[r2SCAN+rVV10] amorphous SiO2 with 4.1 × 10¹⁴ OH groups/cm², reaction O-H* + O-Al(OH)2* → (O)2Al(OH)* + H2O (condensation; following O-H* + AlMe3 → O-AlMe2* + CH4 and then O-AlMe2* + H2O → O-AlMe(OH)* + CH4 and then O-AlMe(OH)* + H2O → O-Al(OH)2* + CH4; the grafted Al is bonded to one O and one OH of the surface), 1.45 nm² supercell (remark: not checked against measurements; one patch of a glass that a learned potential made): ΔE_rxn (to separated products) = 1.59 eV, ΔE_rxn to the separated products at the best site found = 1.29 eV, reaction energy with the products still adsorbed = 0.00 eV, E_des of the gas-phase product = 1.59 eV
[DD-r2SCAN] monoclinic HfO2 in P21/c, missing oxygen atom next to a strontium-for-hafnium substitution, O site with 3 Hf ligands, mean bond length 2.08 Å, net spin moment 1 μB when the charge is -1 and 0 μB when it is -2 (remark: such values missed their lab check): vertical optical emission energy, conduction band to defect, charge -1 before capture = 0.14 eV, vertical photoionisation energy for electron release from charge state -2 = 2.14 eV
[transition-state theory on RPBE//r2SCAN+rVV10] β-Si3N4(0001) surface with 6.0 F atoms and 6.0 NH groups per nm², etch step (*N)2(*NH)SiF + HF(g) + NH3(g) → (*N)(*NH)SiF2 + *NH + NH3(g) (HF breaking the Si-N back bond (to *N), with NH3 as the proton's relay), 1.50 nm² surface cell (remark: r2SCAN+rVV10 missed its lab check on barriers): log₁₀[k(25 °C)/s⁻¹] for reaction from the adsorbed complex = -11.6, log₁₀[k(250 °C)/s⁻¹] for reaction from the adsorbed complex = -1.5, log₁₀[k(600 °C)/s⁻¹] for reaction from the adsorbed complex = 3.8
[r2SCAN ΔSCF] amorphous Ga2O3, Ga atom (with a share of the trapped electrons; neighbours O at 1.93, 1.96, 1.98 and 1.98 Å; nearest metal Ga at 2.53 Å; 1.55 Å from the defect) at an O vacancy (charge 0; the missing O was bonded to 3 Ga; nearest metals Ga at 1.4 Å, Ga at 1.5 Å, Ga at 2.3 Å, Ga at 3.3 Å and Ga at 3.3 Å) (remark: not checked against measurements; a learned potential made the glass): Ga 2p core-level binding energy shift relative to the Ga average in the defect-free film = -0.31 eV
[DD-PBE0 on HSE06 geometries] theta-Al2O3 in C2/m, Mg on Al's site next to Si on Al's site, charge -1, spin 1/2, on the Al site with 4 O at a mean 1.77 Å and the Al site with 6 O at a mean 1.93 Å, about C1 symmetry, nucleus: O with 1 Si at 1.71 Å and 2 Al at 1.87 to 1.90 Å, 1.71 Å from the atom with the most spin (remark: this charge is never the stable one): a_iso(¹⁷O) = -119 MHz, ¹⁷O anisotropic hfi parameter (A∥ − a)/2 = -9.83 MHz, nuclear quadrupole coupling constant of ¹⁷O = 3.65 MHz, spin density integrated over the atom's Voronoi cell = 0.078 electrons
[PBEsol on HSE06 geometries] AlN, silicon-for-aluminum substitution next to a sulfur-for-nitrogen substitution, charge +1, spin 1/2, about Cs symmetry, nucleus: Si with 3 N at 1.77 to 1.78 Å and 1 S at 2.30 Å, part of the defect and with the most spin (remark: the isotropic part lacks core polarization): isotropic ²⁹Si hyperfine parameter A_iso = -271 MHz, anisotropic HF interaction constant b for ²⁹Si (defined by A∥ = a + 2b) = -40.6 MHz
[HSE06 on r2SCAN geometries] a-In-Zn-O (cation ratio In:Zn = 1:5), O atom (bonded to 4 Zn at 1.92 to 2.00 Å), melt-quench model no. 5, without defects (remark: such values missed their lab check; a learned potential made the glass): ¹⁷O quadrupolar coupling constant C_Q = -1.63 MHz
[r2SCAN-D4/SMD//B3LYP-D4] H2SO4-induced splitting of Hf(OH)3-OHf(OH)3 (HfO2 model cluster) at its Hf–O bond under aqueous conditions, alternative to the lowest reaction path found, bond from metal to entering group formed first, 3 extra explicit waters, c(etchant) = 1 mol/L, etchant fragments already together (remark: this method missed its lab check; the metal has fewer neighbors than in many solids, so may react far more easily than its film; the metal may hold too few waters; ωB97M-V's barriers on metals are below measured ones; forms with a further bridge, which can be much lower, were left out): effective activation Gibbs energy at 25 °C (maximum rise above the lowest preceding minimum, reactants included) = 54.6 kJ/mol
[r2SCAN on r2SCAN+rVV10 geometries] clean (100) surface of copper, Cl atom (bonded to Si, and to Cu of the surface) of intact adsorbed SiMe3Cl, areal coverage of 0.99 per square nanometer: atoms-in-molecules (AIM) charge on Cl in the ground state = -0.77 e, Bader atomic charge q(Cl) in the core-hole final state, hole charge counted = -0.10 e, number of electrons gained by the adsorbate on core-hole formation from Bader analysis, which overestimates the charge transfer = 0.30
[r2SCAN molecular dynamics] (110) surface of molybdenum, initially bare, with 14.3 nitrogen atoms added per square nanometer, recoil ejection of N from the surface, single trajectory, topmost N bonded to 2 Mo atoms of the slab and given 8.372 eV of kinetic energy along the outward normal, 0.84 nm² supercell, T = 0 K: F_restoring on N at t = 5.23 fs = 5.87 eV/Å, F_restoring on N at t = 11.66 fs = 3.45 eV/Å, F_restoring on N at t = 19.66 fs = 2.04 eV/Å, F_restoring on N at t = 29.15 fs = 1.27 eV/Å, F_restoring on N at t = 39.94 fs = 0.79 eV/Å, F_restoring on N at t = 53.88 fs = 0.42 eV/Å
[r2SCAN] a-Ga-Zn-O (cation ratio Ga:Zn = 1:1), O atom (bonded to 2 Ga and 1 Zn; 3.51 Å from the defect) at interstitial H (charge -1; as H on metal; nearest metals Ga at 1.5 Å, Zn at 2.1 Å, Ga at 2.7 Å, Zn at 2.9 Å and Ga at 3.1 Å) (remark: such values missed their lab check; a learned potential made the glass; usually not the lowest form at this charge; includes a lasting rearrangement of the glass): ¹⁷O quadrupolar coupling constant C_Q = -3.51 MHz, ηQ = 0.70
[DD-PBE0 on HSE06 geometries] hexagonal La2O3, iron-for-lanthanum substitution, charge +1, spin 3, about Cs symmetry, nucleus: La with 7 O at 2.33 to 2.71 Å, 3.38 Å from the atom with the most spin (remark: hardly checked against measurements for such a metal; the isotropic part lacks core polarization): ¹³⁹La isotropic hyperfine coupling constant = 4.73 MHz, ¹³⁹La dipolar hyperfine term A_dip (A∥ = A_iso + 2A_dip) = 0.58 MHz